Task: estimate the TASK result for vanadium at the Hf position in tetragonal hafnium oxide (doped with 6.25% vanadium).
Answer: M_tot per cell 1 μB and maximum site-projected spin moment 1.022 μB

Q: What does PBEsol+SOC give for Pt substituting for Ni in Ni2SiO4 (Fd-3m) (1 in 8)?
A: The M_tot per cell is 13.91 μB, the maximum site-projected spin moment is 1.555 μB and the maximum on-site orbital magnetic moment (absolute value) is 0.147 μB.